Computed values

compound, space group, functional, result
Ba3CdGe2O8, P-3m1, r2SCAN, electric field gradient (EFG) V_zz at cadmium nuclei -3.80 ×10²¹ V/m²; asymmetry parameter η of the Cd EFG tensor 0.00; electric field gradient (EFG) V_zz at germanium nuclei -6.55 ×10²¹ V/m²; asymmetry parameter η of the Ge EFG tensor 0.00; Ge NQCC (absolute value) 31.1 MHz; highest ν_NQR(Ge) 5.18 MHz
tetragonal ZrPd7Al2, I4/mmm, r2SCAN, electric field gradient (EFG) V_zz at zirconium nuclei -1.26 ×10²¹ V/m²; asymmetry parameter η of the Zr EFG tensor 0.00; Zr NQCC (absolute value) 5.37 MHz; highest ν_NQR(Zr) 1.61 MHz; electric field gradient (EFG) V_zz at aluminum nuclei -0.28 ×10²¹ V/m²; asymmetry parameter η of the Al EFG tensor 0.00
Zr4Ti3, P63/m, r2SCAN, electric field gradient (EFG) V_zz at titanium nuclei -1.87 ×10²¹ V/m²; asymmetry parameter η of the Ti EFG tensor 0.50; Ti NQCC (absolute value) 11.1 MHz; highest ν_NQR(Ti) 2.33 MHz
TlPaOS2, P4/mmm, r2SCAN, electric field gradient (EFG) V_zz at thallium nuclei -0.61 ×10²¹ V/m²; asymmetry parameter η of the Tl EFG tensor 0.00; electric field gradient (EFG) V_zz at protactinium nuclei -42.5 ×10²¹ V/m²; asymmetry parameter η of the Pa EFG tensor 0.00; electric field gradient (EFG) V_zz at oxygen nuclei 0.72 ×10²¹ V/m²; asymmetry parameter η of the O EFG tensor 0.00
chalcopyrite ZnGeAs2, -, r2SCAN, electric field gradient (EFG) V_zz at zinc nuclei 0.64 ×10²¹ V/m²; asymmetry parameter η of the Zn EFG tensor 0.00; Zn NQCC (absolute value) 1.87 MHz; highest ν_NQR(Zn) 0.562 MHz; electric field gradient (EFG) V_zz at germanium nuclei 0.19 ×10²¹ V/m²; asymmetry parameter η of the Ge EFG tensor 0.00
orthorhombic Pt6Cu5Ge, Cmmm, r2SCAN, electric field gradient (EFG) V_zz at germanium nuclei -3.12 ×10²¹ V/m²; asymmetry parameter η of the Ge EFG tensor 0.92; Ge NQCC (absolute value) 14.8 MHz; highest ν_NQR(Ge) 2.29 MHz
AgIn5Se4S4, P-42m, r²SCAN+rVV10, electric field gradient (EFG) V_zz at silver nuclei -1.51 ×10²¹ V/m²; asymmetry parameter η of the Ag EFG tensor 0.00; electric field gradient (EFG) V_zz at selenium nuclei -24.6 ×10²¹ V/m²; asymmetry parameter η of the Se EFG tensor 0.29; electric field gradient (EFG) V_zz at sulfur nuclei -8.13 ×10²¹ V/m²; asymmetry parameter η of the S EFG tensor 0.14
rhombohedral Tl3La(BO3)4, R32, r2SCAN, electric field gradient (EFG) V_zz at thallium nuclei -6.40 ×10²¹ V/m²; asymmetry parameter η of the Tl EFG tensor 0.53; electric field gradient (EFG) V_zz at lanthanum nuclei -9.01 ×10²¹ V/m²; asymmetry parameter η of the La EFG tensor 0.00; La NQCC (absolute value) 44.9 MHz; highest ν_NQR(La) 9.62 MHz
rhombohedral Ni5Cr(PO4)6, R3, r²SCAN+U, electric field gradient (EFG) V_zz at chromium nuclei -6.43 ×10²¹ V/m²; asymmetry parameter η of the Cr EFG tensor 0.00; Cr NQCC (absolute value) 23.3 MHz; highest ν_NQR(Cr) 11.7 MHz
orthorhombic AlSbO3, P212121, r²SCAN+rVV10, electric field gradient (EFG) V_zz at aluminum nuclei -1.85 ×10²¹ V/m²; asymmetry parameter η of the Al EFG tensor 0.18; Al NQCC (absolute value) 6.56 MHz; highest ν_NQR(Al) 1.96 MHz; electric field gradient (EFG) V_zz at antimony nuclei -43.4 ×10²¹ V/m²; asymmetry parameter η of the Sb EFG tensor 0.56
NaCuZnF6, P-31c, r2SCAN, electric field gradient (EFG) V_zz at sodium nuclei -0.117 ×10²¹ V/m²; asymmetry parameter η of the Na EFG tensor 0.00; Na NQCC (absolute value) 0.294 MHz; highest ν_NQR(Na) 0.147 MHz; electric field gradient (EFG) V_zz at copper nuclei -0.143 ×10²¹ V/m²; asymmetry parameter η of the Cu EFG tensor 0.00
C2HO2Cl3, P21/c, r²SCAN+rVV10, electric field gradient (EFG) V_zz at hydrogen nuclei 2.33 ×10²¹ V/m²; asymmetry parameter η of the H EFG tensor 0.15; H NQCC (absolute value) 0.161 MHz; highest ν_NQR(H) 0.127 MHz
tetragonal NiRh2Zn, I-4m2, r2SCAN, electric field gradient (EFG) V_zz at nickel nuclei 0.18 ×10²¹ V/m²; asymmetry parameter η of the Ni EFG tensor 0.00; Ni NQCC (absolute value) 0.694 MHz; highest ν_NQR(Ni) 0.347 MHz; electric field gradient (EFG) V_zz at zinc nuclei 1.57 ×10²¹ V/m²; asymmetry parameter η of the Zn EFG tensor 0.00
rhombohedral Sc4Co2IrCu, R-3m, r2SCAN, electric field gradient (EFG) V_zz at cobalt nuclei -0.82 ×10²¹ V/m²; asymmetry parameter η of the Co EFG tensor 0.26; Co NQCC (absolute value) 8.28 MHz; highest ν_NQR(Co) 1.76 MHz; electric field gradient (EFG) V_zz at copper nuclei -0.80 ×10²¹ V/m²; asymmetry parameter η of the Cu EFG tensor 0.29
rhombohedral RbBe2AlF8, R-3m, r2SCAN, electric field gradient (EFG) V_zz at rubidium nuclei 7.55 ×10²¹ V/m²; asymmetry parameter η of the Rb EFG tensor 0.00; Rb NQCC (absolute value) 24.4 MHz; highest ν_NQR(Rb) 12.2 MHz; electric field gradient (EFG) V_zz at beryllium nuclei -0.46 ×10²¹ V/m²; asymmetry parameter η of the Be EFG tensor 0.00
tetragonal Ta2Pd9Cu, P4/mmm, r2SCAN, electric field gradient (EFG) V_zz at tantalum nuclei -1.31 ×10²¹ V/m²; asymmetry parameter η of the Ta EFG tensor 0.00; Ta NQCC (absolute value) 100 MHz; highest ν_NQR(Ta) 21.5 MHz; electric field gradient (EFG) V_zz at copper nuclei 0.61 ×10²¹ V/m²; asymmetry parameter η of the Cu EFG tensor 0.00
hexagonal Ti4AuSnN2, P-6m2, r2SCAN, electric field gradient (EFG) V_zz at tin nuclei -30.3 ×10²¹ V/m²; asymmetry parameter η of the Sn EFG tensor 0.00; electric field gradient (EFG) V_zz at nitrogen nuclei -0.27 ×10²¹ V/m²; asymmetry parameter η of the N EFG tensor 0.00; N NQCC (absolute value) 0.132 MHz; highest ν_NQR(N) 0.099 MHz
hexagonal Zr2Fe3Co, P63/mmc, r2SCAN, electric field gradient (EFG) V_zz at cobalt nuclei -5.59 ×10²¹ V/m²; asymmetry parameter η of the Co EFG tensor 0.00; Co NQCC (absolute value) 56.8 MHz; highest ν_NQR(Co) 12.2 MHz
Ti8Ta2Nb, C2/m, r2SCAN, electric field gradient (EFG) V_zz at tantalum nuclei 7.59 ×10²¹ V/m²; asymmetry parameter η of the Ta EFG tensor 0.39; Ta NQCC (absolute value) 582 MHz; highest ν_NQR(Ta) 123 MHz; electric field gradient (EFG) V_zz at niobium nuclei -6.96 ×10²¹ V/m²; asymmetry parameter η of the Nb EFG tensor 0.93
rhombohedral TlBaI3, R-3, r²SCAN+rVV10, electric field gradient (EFG) V_zz at thallium nuclei 3.89 ×10²¹ V/m²; asymmetry parameter η of the Tl EFG tensor 0.00; electric field gradient (EFG) V_zz at barium nuclei 1.53 ×10²¹ V/m²; asymmetry parameter η of the Ba EFG tensor 0.00; Ba NQCC (absolute value) 8.71 MHz; highest ν_NQR(Ba) 4.36 MHz
monoclinic FrKTe5, Cm, r²SCAN+rVV10, electric field gradient (EFG) V_zz at francium nuclei -11.2 ×10²¹ V/m²; asymmetry parameter η of the Fr EFG tensor 0.20; electric field gradient (EFG) V_zz at potassium nuclei -0.67 ×10²¹ V/m²; asymmetry parameter η of the K EFG tensor 0.08; K NQCC (absolute value) 0.973 MHz; highest ν_NQR(K) 0.487 MHz
tetragonal Pd9Pt2Bi, P4/mmm, r2SCAN, electric field gradient (EFG) V_zz at bismuth nuclei -3.89 ×10²¹ V/m²; asymmetry parameter η of the Bi EFG tensor 0.00; Bi NQCC (absolute value) 39.7 MHz; highest ν_NQR(Bi) 6.62 MHz
orthorhombic La3IrAs, Cmcm, r²SCAN+rVV10, electric field gradient (EFG) V_zz at arsenic nuclei -4.98 ×10²¹ V/m²; asymmetry parameter η of the As EFG tensor 0.99; As NQCC (absolute value) 37.5 MHz; highest ν_NQR(As) 21.6 MHz
cubic struvite analogue CsMgAsO4·6H2O, -, r2SCAN, electric field gradient (EFG) V_zz at arsenic nuclei 0.00 ×10²¹ V/m²
CaLa2Mg3, P4/mmm, r2SCAN, electric field gradient (EFG) V_zz at calcium nuclei -0.89 ×10²¹ V/m²; asymmetry parameter η of the Ca EFG tensor 0.00; Ca NQCC (absolute value) 0.883 MHz; highest ν_NQR(Ca) 0.189 MHz; electric field gradient (EFG) V_zz at lanthanum nuclei 1.14 ×10²¹ V/m²; asymmetry parameter η of the La EFG tensor 0.00
rhombohedral Bi25FeO39, R3, r²SCAN+U, electric field gradient (EFG) V_zz at iron nuclei -2.80 ×10²¹ V/m²; asymmetry parameter η of the Fe EFG tensor 0.00
monoclinic Y4W2Al3C3, C2/c, r2SCAN, electric field gradient (EFG) V_zz at tungsten nuclei 16.3 ×10²¹ V/m²; asymmetry parameter η of the W EFG tensor 0.71
cubic Cs2SiF6, Fm-3m, r2SCAN, electric field gradient (EFG) V_zz at cesium nuclei 0.00 ×10²¹ V/m²; electric field gradient (EFG) V_zz at silicon nuclei 0.00 ×10²¹ V/m²; electric field gradient (EFG) V_zz at fluorine nuclei 11.1 ×10²¹ V/m²; asymmetry parameter η of the F EFG tensor 0.00
Ba2MgO2Cl2, I4/mmm, r2SCAN, electric field gradient (EFG) V_zz at barium nuclei 0.53 ×10²¹ V/m²; asymmetry parameter η of the Ba EFG tensor 0.00; Ba NQCC (absolute value) 3.04 MHz; highest ν_NQR(Ba) 1.52 MHz; electric field gradient (EFG) V_zz at magnesium nuclei 4.14 ×10²¹ V/m²; asymmetry parameter η of the Mg EFG tensor 0.00
tetragonal Co5ZnAl4, P4/mmm, r2SCAN, electric field gradient (EFG) V_zz at zinc nuclei 0.25 ×10²¹ V/m²; asymmetry parameter η of the Zn EFG tensor 0.93; Zn NQCC (absolute value) 0.734 MHz; highest ν_NQR(Zn) 0.196 MHz
monoclinic Li2PaSn3Se6, C2/m, r²SCAN+rVV10, electric field gradient (EFG) V_zz at lithium nuclei -0.021 ×10²¹ V/m²; asymmetry parameter η of the Li EFG tensor 0.12; Li NQCC (absolute value) 0.020 MHz; highest ν_NQR(Li) 0.010 MHz
wurtzite BeS, -, r2SCAN, electric field gradient (EFG) V_zz at beryllium nuclei 0.01 ×10²¹ V/m²; asymmetry parameter η of the Be EFG tensor 0.00; Be NQCC (absolute value) 0.013 MHz; highest ν_NQR(Be) 0.006 MHz; electric field gradient (EFG) V_zz at sulfur nuclei 0.44 ×10²¹ V/m²; asymmetry parameter η of the S EFG tensor 0.00